hydroxylated monoclinic HfO2(-111), with 2.3 terminal OH and 2.3 bridging OH per nm², C atom (in C5H5Hf; bonded to H, 2 C and Hf; one of 5 alike) of the adsorbed product of the step O-H* + (O)2Hf(C5H5)(NMe2)* → (O)3Hf(C5H5)* + HNMe2 (earlier: HfCp(NMe2)3 binds at O-H and loses NMe2 as HNMe2, then the grafted group loses NMe2 as HNMe2 to another O-H), coverage 0.76 per nm² by PBEsol ΔSCF on r2SCAN+rVV10 geometries (remark: not checked against measurements; the product may have lower forms) => C 1s core-level shift (CLS) referenced to the C atom with H, 2 C and Hf neighbors in an isolated HfCp(NMe2)3 molecule 0.12 eV
non-crystalline In-Ga oxide of metal composition In:Ga = 1:2, O atom (neighbours Ga at 1.84 Å (which has 4 O), Ga at 1.90 Å (4 O), In at 2.11 Å (5 O); 2.45 Å from the defect) at an O vacancy (charge +2; the missing O was bonded to 2 In and 2 Ga; nearest metals Ga at 2.3 Å, In at 2.4 Å, Ga at 2.4 Å, In at 2.4 Å and Ga at 3.3 Å) by LAK ΔSCF on r2SCAN geometries (remark: not checked against measurements; a learned potential made the glass; without the cell's charged background, about 0.2 eV higher per unit of positive charge) => ΔE_B(O 1s) with respect to the pristine-film O average 0.30 eV
the second intermediate in the aqueous oxidation of the Si-C bond of Si(OH)F2-CH2SiH3 (a cluster model of SiC or SiCO) by H2O2 with F⁻, 3 further explicit waters, etchant at 1 mol/L, its parts already together, multistep oxidation; at this point: adduct by B3LYP-D4/C-PCM => distance between the central Si and the leaving C 1.914 angstrom
zinc-blende SiGe, Mn_{Si}, an ordered alloy, charge -1, spin 2, about Cs symmetry, nucleus: Ge with 3 Si at 2.37 to 2.38 Å and 1 Mn at 2.46 Å, 2.46 Å from the atom with the most spin by HSE06 (remark: may be spin-contaminated; the isotropic part lacks core polarization) => ⁷³Ge A-tensor principal component with the smallest absolute value 4.83 MHz, intermediate-magnitude principal value of the ⁷³Ge hyperfine tensor 5.08 MHz, principal ⁷³Ge HFCC of greatest magnitude 5.23 MHz
the gas-phase silylation Ru(Me-amd)2(CO)2 + SiH2Cl2 → Ru(Me-amd)(SiHCl2)(CO)2 + HMe-amd, HMe-amd: N,N'-dimethylacetamidine, Me-amd: N,N'-dimethylacetamidinate by ωB97X-D3(BJ) (ωB97X-V for some structures) => S(products) − S(reactants) at 298 K and 1 bar 16.7 J/(mol K), ΣZPE(products) − ΣZPE(reactants) 7.8 kJ/mol
RhSi (Pnma), P at a vacancy trap on the Si sublattice, P adjacent to 6 Rh and 2 Si, including the cost of creating the vacancy, PH3 as P source with H2 as by-product, elemental reservoir for the removed Si by PBEsol on rescaled r2SCAN geometries (remark: not checked against measurements) => solution energy E_sol excluding zero-point energy 0.18 eV, ΔE_sol (with r2SCAN ZPE correction) 0.00 eV
Al(CH3)2_ad on the RhAl(110) facet terminated by both Al and Rh and already bearing CH2CHCH2 at a surface density of 3.0 nm⁻², simulation cell of 1.01 nm² in the surface plane by r2SCAN+rVV10//rev-vdW-DF2 (remark: the same calculation in rev-vdW-DF2 missed its lab check on clean surfaces) => E_f [reference phases: Al(s), CH4(g), H2(g)] -0.31 eV, shift in adsorption energy vs. the clean surface (positive if weaker) -0.09 eV
zinc-blende CdTe, Mo_{Cd}, total spin moment of 3 μB in the +1 charge state and 4 μB in the 0 charge state by HISS (remark: such barriers missed their lab check, and real ones can be far lower) => Marcus activation energy for electron capture by the defect in charge state +1 0.34 eV, Marcus barrier for hole capture in charge state 0 0.19 eV
TaN (P-62m), Re migration by the interstitial mechanism by r2SCAN => Bader charge of Re in the lowest-energy configuration -0.63 e, magnetic moment of Re in the lowest-energy state 0 μ_B, defect relaxation volume in the ground state 21.4 Å3, shortest Re-N distance in the lowest-energy state 2.15 angstrom, shortest Re-Ta distance in the lowest-energy state 2.33 angstrom
non-crystalline In-Zn oxide of metal composition In:Zn = 1:5, In atom (with a share of the trapped electrons; neighbours O at 2.09, 2.15, 2.22 and 2.27 Å; nearest metal Zn at 2.61 Å; 2.78 Å from the defect) at interstitial H (charge -1; as a hydroxyl; nearest metals Zn at 2.3 Å, Zn at 2.5 Å, Zn at 2.5 Å, Zn at 2.5 Å and In at 2.8 Å) by HSE06 ΔSCF on r2SCAN geometries (remark: not checked against measurements; a learned potential made the glass; it may ionize in a larger cell; metals trap two of the electrons, and in HSE06 such forms are almost never as stable as charge +1; includes a lasting rearrangement of the glass; without the cell's charged background, about 0.2 eV higher per unit of positive charge) => ΔE_B(In 3d) with respect to the pristine-film In average -0.88 eV
zinc-blende GaP (F-43m), Ga_{i}, total spin moment of 1 μB in the 0 charge state and 0 μB in the -1 charge state by r2SCAN (remark: one charge is never the lowest (negative U); from an extrapolated curve; such barriers missed their lab check, and real ones can be far lower) => classical barrier to electron trapping by the defect in charge state 0, from configuration-coordinate curves 0.04 eV
Ni (Fm-3m), interstitial I, ferromagnetic, another low site, I takes a site of Ni and pushes that atom out, I next to 13 Ni, host Ni displaced off the lattice sites, 0.00 Å from the nearest ideal Ni site by RPBE (remark: rough, from a coarse k-mesh) => trace of the relaxation volume tensor 32.6 Å3
Ni(iPr-amd)2* → Ni(CH3CH(CH3)NC(CH3)NC(CH3)CH3)(iPr-amd)* + H* on Al/Ni-terminated NiAl(110) with 2.4 CH3 per nm² preadsorbed, 1.64 nm² cell, iPr-amd: N,N'-diisopropylacetamidinate by rev-vdW-DF2 (remark: the barrier may be far too high, as the path may not begin at the reactant's lowest pose; the surface itself rearranges) => zero-point vibrational energy correction to the forward reaction barrier -0.21 eV
amorphous In-Zn oxide (In:Zn = 2:1), O atom (bonded to 3 In and 1 Zn; 2.65 Å from the defect) at two interstitial H from a split H2 (charge 0; as one H on metal and a hydroxyl; the metals nearest to either H are Zn at 1.6 Å, Zn at 2.4 Å, In at 2.5 Å, Zn at 2.6 Å and In at 2.7 Å) by r2SCAN (remark: such values missed their lab check; a learned potential made the glass) => ¹⁷O NMR quadrupolar coupling parameter C_Q -1.70 MHz, electric field gradient asymmetry parameter 0.34
MgO (Fm-3m), N on O's site next to N on O's site, charge +3, spin 1/2, about C2v symmetry by PBEsol on HSE06 geometries => total spin population on the Mg atoms 0.11 electrons, total spin population on the N atoms 0.80 electrons, total spin population on the O atoms 0.09 electrons
non-crystalline In-Ga oxide of metal composition In:Ga = 2:1, O atom (neighbours In at 2.19 Å (which has 6 O), In at 2.20 Å (5 O), In at 2.25 Å (6 O), In at 2.30 Å (6 O); 2.02 Å from the defect) at an O vacancy (charge +2; the missing O was bonded to 2 In and 2 Ga; nearest metals Ga at 2.3 Å, Ga at 2.3 Å, In at 2.4 Å, In at 2.4 Å and In at 3.6 Å) by r2SCAN ΔSCF (remark: not checked against measurements; a learned potential made the glass; without the cell's charged background, about 0.2 eV higher per unit of positive charge) => ΔE_B(O 1s) with respect to the pristine-film O average -0.02 eV
single Cr adatom on clean GaN(10-10) by transition-state theory on rev-vdW-DF2 with r2SCAN+rVV10's prefactor (remark: the same calculation in r2SCAN+rVV10 missed its lab check on barriers; the adatom is metastable, as it's lower once it enters or rearranges the surface; assumes that the spin changes freely along the path; the prefactor is assumed, and may be tenfold off) => surface-diffusion hop rate per path, lowest-barrier direction, 25 °C 2.4e+07 s⁻¹, surface-diffusion hop rate per path, lowest-barrier direction, 100 °C 3.1e+08 s⁻¹, surface-diffusion hop rate per path, lowest-barrier direction, 250 °C 5.8e+09 s⁻¹, surface-diffusion hop rate per path, lowest-barrier direction, 400 °C 3e+10 s⁻¹
Ge on Si's site near the interface of pseudomorphic Si0.75Ge0.25 on Si(001), depth 2.0 Å in Si (interface 1), site coordinated by 4 Si by HISS (remark: one site in one model; shallow levels aren't counted) => thermodynamically stable charge state for all Fermi levels in the Si0.75Ge0.25 gap 0.00 e
single Pt adatom on the Al(110) surface by r2SCAN+rVV10 (remark: this method missed its lab check on metal adatoms; the adatom is metastable, as it's lower once it enters or rearranges the surface) => adatom binding energy relative to the free atom (negative = bound) -7.757 eV
anatase TiO2(101), bare, reaction Sn(NMe2)4 → Sn(NMe2)3* + NMe2* (dissociative adsorption), periodic cell with a 1.16 nm² cross section by RPBE//r2SCAN+rVV10 (remark: r2SCAN+rVV10 missed its lab check on barriers; crowded by its periodic images) => E_a (from the adsorbed state) -0.46 eV, energy of the activated complex with the isolated reactants taken as zero 0.87 eV, E_a,rev 0.02 eV, overall energy barrier (largest rise from any state to a subsequent one) 1.32 eV
reaction Al(C2H5)* → Al* + C2H5* on Al-terminated Al3Ti(110) precovered with 10.7 C per nm², simulation cell of 1.4 nm² in the surface plane by rev-vdW-DF2 (remark: this method missed its lab check on clean surfaces' barriers; the surface itself rearranges; the layer rearranges into a lower form than its reference; the layer has a lower arrangement that the search missed; may include a further rebuilding of the surface) => reverse E_a relative to isolated adsorbed products 0.91 eV
α-cristobalite SiO2(101) surface with a single-silanol density of 4.9 nm⁻², reaction O-GeH3* + O3 → O-GeH2(OOOH)* (oxidant's insertion; following O-H* + Ge2H6 → O-GeH3* + GeH4; the grafted Ge is bonded to one O of the surface; GeH3 = germyl), 1.63 nm² slab cell by ωB97M-V//r2SCAN+rVV10 (remark: not checked against measurements) => energy of adsorption before reaction, with negative values for bound states -0.29 eV, energy of the product relative to the separated reactants -3.32 eV, product energy referenced to the separated reactants, at the energetically preferred site found -3.56 eV
N2O* dissociation to N2* and O* on Rh(111) with 1.9 preadsorbed methylcyclopentadienyl groups per nm², simulation cell of 1.57 nm² in the surface plane by rev-vdW-DF2 (remark: not checked against measurements) => reaction energy with each species adsorbed separately -2.31 eV
monolayer GaInSe2Te in the α-In2Se3 structure (bottom to top: Se-Ga-Te-In-Se), reversed polarity (4-fold metal at top), cell clamped to the polar one (4-fold metal at bottom) by PBEsol (remark: not checked against measurements) => VBM energy with the top-side vacuum level set to zero -4.594 eV, conduction band edge E_c relative to the vacuum level on the upper side -4.411 eV